compound  symmetry  case  functional  remark  result  experimental value
MgO₈Sc₄Zn  F4̄3m  -  r²SCAN  -  hole effective mass mh* harmonically averaged over directions 1.133 m0  -
thorium titanate (ThTi₂O₆)  C2/c  -0.5% uniaxial deformation along [010]  r²SCAN  -  hole effective mass mh* harmonically averaged over directions 2.428 m0; strain-induced change in total energy 0.172 meV per atom; uniaxial stress (tension positive) -0.900 GPa  -
monoclinic NaOH  P21/m  +2% biaxial strain in the (001) plane  PBE  doubtful  hole effective mass mh* harmonically averaged over directions 1.424 m0  -
RbMg2AsSe  I-4m2  -  PBEsol  doubtful  hole effective mass mh* harmonically averaged over directions 0.927 m0  -
BaSrTi2O6  Pm  -1.5% uniaxial strain along [100]  PBE  doubtful  hole effective mass mh* harmonically averaged over directions 1.290 m0  -
Pb2ZrSnO6  Fm-3m  -  r²SCAN  doubtful  hole effective mass mh* harmonically averaged over directions 0.823 m0  -
Hf₂S₄Se₂Ti  -  2D sheet  WC  -  hole effective mass mh* harmonically averaged over directions 0.158 m0  -
Mg2GeZnO4  P4mm  -  PBE  -  hole effective mass mh* harmonically averaged over directions 1.537 m0  -
LaYGeI2  -  sheet  LDA (VWN)  -  hole effective mass mh* harmonically averaged over directions 0.489 m0  -
anatase titanium dioxide  I4₁/amd  -  PBEsol  -  hole effective mass mh* harmonically averaged over directions 1.409 m0  hole mass 0.8 m_e (anatase)
BaC₂O₆Zn  R3̄m  -  PBEsol  -  hole effective mass mh* harmonically averaged over directions 1.721 m0; Voigt–Reuss–Hill shear modulus 27.53 GPa; E_VRH 74.53 GPa; elastic constant C11 185.6 GPa; elastic constant C12 83.94 GPa  -
SeTe₃W₂  P3̄m1  -  r²SCAN  -  hole effective mass mh* harmonically averaged over directions 0.649 m0  -
HfSn3O8  Cmmm  -  PBEsol  -  hole effective mass mh* harmonically averaged over directions 1.555 m0  -
As₃CsO₆Zn  R3  -  r²SCAN+D3(BJ)  doubtful  hole effective mass mh* harmonically averaged over directions 1.300 m0  -
MgZnO2  R-3m  +2.4% uniaxial strain along [0001]  LDA  -  hole effective mass mh* harmonically averaged over directions 1.065 m0  -
B₂O₆ScY  R3̄  (0001)-plane biaxial strain: +3%, cell clamped out of plane  LDA  -  hole effective mass mh* harmonically averaged over directions 1.647 m0; strain-induced change in total energy 25.77 meV per atom; half-trace of the in-plane stress tensor (compression negative) 12.30 GPa  -
PbSi4C5  I-4m2  -  BLYP  doubtful  hole effective mass mh* harmonically averaged over directions 0.844 m0  -
Mg2SnSiAs4  C2  -  PBEsol  -  hole effective mass mh* harmonically averaged over directions 0.172 m0  -
rubidium hexafluorostannate (Rb₂SnF₆)  P3̄m1  using the Rb₂GeF₆ cell parameters  PBE  doubtful  hole effective mass mh* harmonically averaged over directions 5.968 m0  -
GeHfO₄  Cmmm  -  rSCAN  -  hole effective mass mh* harmonically averaged over directions 1.639 m0  -
Br₂IIn₃  P6̄m2  -  PBEsol  -  hole effective mass mh* harmonically averaged over directions 0.172 m0; Voigt–Reuss–Hill shear modulus 4.64 GPa; E_VRH 12.86 GPa; elastic constant C11 18.88 GPa; elastic constant C12 15.46 GPa  -
AsCKO  R3m  -  LDA  doubtful  hole effective mass mh* harmonically averaged over directions 1.260 m0  -
In2GeSiO7  Cm  +3% biaxial strain in the (001) plane  PBE  doubtful  hole effective mass mh* harmonically averaged over directions 7.177 m0  -
α-magnesium sulfate  -  uniaxial ε_[010] = -2.25%, ε⊥ = 0  LDA  -  hole effective mass mh* harmonically averaged over directions 1.897 m0  -